formula, symmetry, method, atomic volume [Å^3/atom]
BaCo2C2, No. 139, HSE06, 13.1